Simulation summary

Ga diffusion along the coincidence interface between Rh (111) and the Al-terminated (0001) face of α-Al2O3, 3:1 coincidence cell, rotation angle 30°, Al2O3 strained by -2.2% and -2.2% / GGA-PBEsol (remark: the same calculation in r2SCAN missed its lab check; an idealized interface; the cell's two interfaces act on each other across the thin layer) / migration barrier of the pair of substitutional Ga and a vacancy on Rh sites (along [-101]): 1.66 eV / migration barrier of the pair of substitutional Ga and a vacancy on Rh sites (along [1-21]): 1.66 eV